With r2SCAN+rVV10, we obtain for monoclinic Hg$_3$As$_4$O$_8$ (P2$_1$/c) a cell volume per atom of 17 Å^3/atom.